DFT results

Calculations on the (100) surface of LaRu2GeN in Cmcm (7.9 Å film) with EV93 yield a work function of 3.2 eV.